Simulation summary

α-cristobalite SiO2(101) surface with 2.4 OSi(CH3)3 and 2.4 OH groups per nm², C atom (in C7H6O; bonded to H, O and C, and to C of the surface) of reacted benzaldehyde (turned into C8H9O (with CH3 from the slab, on Si)), adsorbed at an areal density of 0.61/nm² by HSE06 ΔSCF on r2SCAN+rVV10 geometries (remark: not checked against measurements; one of several forms of this termination; other products may be lower) → core-level C 1s binding-energy shift (relative to C bonded to H, O and C in gaseous benzaldehyde) -1.84 eV
Si(100)-(2×1), with one F on each dimer atom, C atom (in CH3; bonded to 3 H, and to Si of the surface) of reacted InMe3 (split into C2H6FIn (with F from the slab, with no bond to the surface) and CH3 (on Si)), coverage 0.85 per nm² by HSE06 ΔSCF on r2SCAN+rVV10 geometries (remark: not checked against measurements; other products may be lower) → core-level C 1s binding-energy shift (relative to C bonded to 3 H and In in gaseous InMe3) 0.78 eV